the gas-phase dissociation RuEt(CO)2 → RuEt(CO) + CO by ωB97M-V//ωB97X-D3(BJ) (remark: not checked against measurements) → bond dissociation energy at 0 K 1.73 eV